Calculated properties

1. bare α-Al2O3(1-102), etch step *OH + *OH → *O + H2O(g) (H2O forming from OH and a neighbouring OH; once the site has reacted with 2 HBr), 1.22 nm² cell: HSE06-D3(BJ)//r²SCAN+rVV10 (remark: not checked against measurements; other bonds change too; the initial surface may have a lower form) reaction energy (to the separated products, at the best site found) 2.73 eV
2. amorphous SiO2 with 4.1 OH per nm², band of the C-C stretch of CH3 bonded to C (mixed with the N-C stretch of CH2 bonded to C and N; the lower in wavenumber of 2 such; one mode per cell) at the reacting site after the step (O)2Hf(NEtMe)2* + H2O → (O)2Hf(NEtMe)(OH)* + HNEtMe (earlier: Hf(NEtMe)4 binds at O-H and loses NEtMe as HNEtMe, then the grafted group loses NEtMe as HNEtMe to another O-H), 1.5 nm² cell: PBEsol (remark: such values missed their lab check in r2SCAN+rVV10; one small patch, and a learned potential made the glass; the product may have lower forms) harmonic vibrational wavenumber ν̃ 880 cm^-1
3. the gas-phase protolysis TaI5 + PH3 → Ta(PH2)I4 + HI: PBE0-D3(BJ)//ωB97X-D3(BJ) (remark: the same calculation in ωB97M-V missed its lab check on activation energies; the saddle lies below the separated products) ΔH‡(298 K) relative to separated reactants on the singlet surface 52.2 kJ/mol
4. an extra Cl atom in amorphous Ir45Ta55, mean over cells, without zero-point energy: r²SCAN (remark: not checked against measurements; the glass itself settled at a site, which makes this unsure; a most stable site has a host atom moved to another place, and a lower one may have been missed; a site's energy may be too low, if the glass itself settled; a learned potential made the glass) solution energy per atom at the most stable site relative to Cl₂ gas 0.73 eV
5. single Rh_Ti substitution 0.2 Å below the (100) surface of TiN: BEEF-vdW on rescaled rev-vdW-DF2 geometries (remark: the same calculation in rev-vdW-DF2 missed its lab check on pure metals) substitutional formation energy E_form (Rh supplied by solid rhodium, Ti removed to solid titanium) 4.42 eV, segregation energy ΔE_seg referenced to a like site 4.2 Å beneath the surface (negative values favour this site) -1.14 eV
6. gaseous La(OEt)3, name: triethoxolanthanum: binary-encounter-Bethe (BEB) theory on Hartree-Fock orbitals with an ωB97M-V threshold (remark: not checked against measurements) k_iz (Maxwellian, T_e = 2 eV) 6.1e-16 m³/s, k_iz (Maxwellian, T_e = 3 eV) 4.9e-15 m³/s, k_iz (Maxwellian, T_e = 5 eV) 3.2e-14 m³/s, k_iz (Maxwellian, T_e = 10 eV) 1.7e-13 m³/s
7. Cl–Si(100)(2×1) with one Si–Cl bond per dimer atom, S atom (in F2S, which has no bond to the surface; bonded to 2 F) of reacted SF4 (split into F2S (with no bond to the surface) and 2 × F (on Si)), θ = 0.85 nm⁻²: r²SCAN on r²SCAN+rVV10 geometries (remark: other products may be lower; less sure, as electrons probably drifted into a level that the hole pulls down) Bader charge on S in the core-hole state, including the charge of the hole 1.34 e, core-hole-induced increase in the adsorbate's Bader electron count (overestimates CT) 0.33
8. activated complex of the bimolecular gas-phase abstraction in which Ta(CH₃O)₅ and CH₃ react to form Ta(CH₃O)₄(HCHO) and CH₄, on the doublet potential energy surface: ωB97X-D3(BJ) absolute value of the imaginary frequency 1730 cm^-1, sum of Hirshfeld atomic charges Σq over the fragment from reactant 1 0.03 e, integrated spin density on the atoms of reactant 1 0.47
9. the reaction Al(CH2CHCH2)(CH3)2* → Al(CH2CHCH2)(CH3)* + CH3* on Al-terminated Ni2Al3(10-11): optB88-vdW//rev-vdW-DF2 (remark: this method puts whole depositions too far uphill) reaction energy relative to isolated adsorbed species, without coadsorbate interactions -0.32 eV
10. Si₀.₅Ge₀.₅(100)-(2×1):H (one H per dimer atom), etch step (*Ge)2(*SiH)Ge• + HCl(g) → (*Ge)2(*SiH)GeCl + H(g) (the dangling bond taking Cl from HCl), supercell cross-section 1.22 nm²: HSE06-D3(BJ)//r²SCAN+rVV10 with a ωB97M-V cluster correction (remark: r2SCAN+rVV10 missed its lab check on barriers; one random arrangement of the alloy; semilocal DFT tends to lower or remove radicals' barriers) E_act (adsorbed reactants → TS) 1.28 eV, ΔE‡ measured from the separated reactants 1.09 eV, reverse barrier from the adsorbed products 0.24 eV, effective activation energy E_a,eff (largest rise from any state to any subsequent state, desorption included) 1.28 eV
11. a shorted capacitor of wurtzite Al0.67Sc0.33N (0001) between Ti-ended TiN(111) electrodes, 8 cation planes thick, ordered alloy with zigzag chains of the rarer cation, rock-salt TiN strained to fit the film, single domain, with Al in place of the metal of the electrode's first plane at its top interface, polarized toward the top interface: PBEsol with a finer k-mesh on r²SCAN+rVV10 geometries (remark: the same calculation in HSE06 missed its lab check; the electrode is strained by up to 5.6%) electron Schottky barrier height with polarization pointing away from the interface 0.49 eV, electron injection barrier at the electrode to which the polarization points 1.33 eV, hole barrier Φ_h at the interface with negative bound polarization charge 2.40 eV, φ_Bp at the interface where P points from the film into the electrode 1.56 eV
12. cubic BeTe (No. 216), cleavage along the (110) plane, cleaved between atomic layers 2.00 Å apart, each surface terminated by both Be and Te: r²SCAN (remark: not checked against measurements) Griffith work of fracture after relaxation in a 1×1 in-plane cell (both fracture surfaces together) 0.898 J/m², sum of the unrelaxed surface energies of the two cleavage faces (γ_1 + γ_2) 1.674 J/m², theoretical cohesive strength for rigid-block separation 11.7 GPa, separation δ at maximum traction 0.6 Å, unrelaxed work of separation per bond broken 1.18 eV
13. clean RuAl(110) slab, C atom (bonded to 3 H and Al, and to Ru of the surface) of intact adsorbed AlMe2(OiPr), θ = 1.00 nm⁻²: RPBE ΔSCF on r²SCAN+rVV10 geometries (remark: not checked against measurements; at best metastable, as a reacted form is lower) core-level C 1s binding-energy shift (relative to C bonded to 3 H and Al in gaseous AlMe2(OiPr), 1.95 Å from its heavy neighbour, after adding the adsorbate-free surface's work function) -1.31 eV
14. α-Ga2O3 (R-3c), interstitial Pt: r²SCAN with HSE06 band edges (remark: a lower state may be missing; spin-orbit coupling matters here, and is left out; less sure for a partly filled d or f shell; an unsure finite-size correction; a charge may not be stable; the host's gap may be too narrow) triple donor level (2+/3+) above E_v 2.67 eV, triple donor level (2+/3+) below E_c 1.97 eV
15. single Pb atom on suspended single-layer 1T-HfS₂ with one V_S in the top face, at the saddle point for penetration through the sheet: r²SCAN+rVV10 (remark: the spin state depends on the k-mesh) Hirshfeld moment on Pb 0.02 μ_B, net spin magnetization 2 μ_B
16. c-In₂O₃, hydrogen–nitrogen complex (Hᵢ–N_O), net magnetization 1 μB (q = +3), 0 μB (q = +2), metastable geometry for q = +3: r²SCAN (remark: it has rearranged away from the named sites; one charge is never the lowest (negative U); the pair isn't bound at some charges; one charge would lose its carrier to a band; such energies were too low in their lab check) vertical emission energy for recombination of a conduction band electron with the defect in charge state +3 0.59 eV
17. tetragonal InAlP₂ (No. 115), lead-on-aluminum substitution (Pb_Al): r²SCAN shortest Pb–P bond length, q = -1 2.74 Å, Pb off-site displacement, q = -1 0.24 Å
18. the reaction Co(CH2CHCH2)(CO)3* + H* → Co(CO)3* + CH3CHCH2* on Co/Si-terminated CoSi2(110): harmonic transition-state theory on optB88-vdW//rev-vdW-DF2 (remark: the same calculation in rev-vdW-DF2 missed its lab check on barriers; the path may rise further; only an estimate, as no saddle converged) log10 of the reverse rate coefficient in s⁻¹ per surface site at 300 °C, for unit coverages of the reacting species -14.7
19. an N dangling bond (backed by three Ga) with added F near the interface of Al2SiO5 on GaN(0001), 1.2 Å into the GaN from interface 2, the N face, (000-1), of GaN against Al2SiO5: TASK (remark: one site in one model; a lower structure may be missing; the passivant doesn't stay bonded at the defect; the defect moves or rebonds away from this site; its depth differs with its charge; the same calculation in HSE06 missed its lab check) (-1/-2) charge transition level above the VBM of GaN 1.26 eV
20. a single Cl adatom on bare NiAl(110): transition-state theory on rev-vdW-DF2 with r²SCAN+rVV10's prefactor (remark: the same calculation in r2SCAN+rVV10 missed its lab check on barriers; only a scale, as the barrier is under 3 kT) site-to-site jump frequency per path along the second-easiest direction at 250 °C 2.9e+11 s⁻¹, site-to-site jump frequency per path along the second-easiest direction at 400 °C 5.1e+11 s⁻¹
21. β-Si₃N₄, bismuth-on-silicon substitution (Bi_Si), charge 0, spin 1/2, about Cs symmetry, nucleus: Si with 4 N at 1.69 to 1.76 Å, 3.97 Å from the atom with the most spin: HSE06 (remark: this charge is never the stable one) spin density integrated over the atom's Voronoi cell 0.005 electrons, site-projected net spin of s character (PAW sphere) -0.001 electrons, l = 1 component of the spin population in the atom's PAW sphere 0.001 electrons, d contribution to the site's PAW-sphere spin magnetisation 0.002 electrons
22. antipolar orthorhombic (Pbca) Hf0.5Zr0.5O2 with Er on 6.25% of the cation sites and compensating vacancies on 1.56% of the O sites, clamped to the polar phase's (111) plane at 0% biaxial strain, in its own lowest orientation, one quasi-random Hf15Zr15Er2O63 cell: r²SCAN+rVV10 (remark: not checked against measurements) shortest axis of the pseudocubic unit cell 5.032 Å, intermediate pseudocubic lattice constant 5.095 Å, pseudocubic long-axis length 5.251 Å
23. surface reaction NH₃* + O* → NH₂* + OH* on an Mo/Si-terminated tetragonal MoSi₂(110) slab: optB88-vdW//rev-vdW-DF2 (remark: the same calculation in rev-vdW-DF2 missed its lab check) activation energy E_a (reference: reactants adsorbed separately) 1.01 eV
24. amorphous InGaZnO4 with 6.9 OH per nm², band of the antisymmetric deformation of CH3 bonded to Al (2 modes per cell) at the reacting site before the step O-AlMe(OiPr)* + H2O → O-Al(OH)(OiPr)* + CH4 (earlier: AlMe2(OiPr) monomer binds at O-H and loses Me as CH4), 1.2 nm² cell: PBEsol (remark: not checked against measurements; one small patch, and a learned potential made the glass) infrared intensity I_⊥ (per cell, field perpendicular to the surface plane) 0.0 km/mol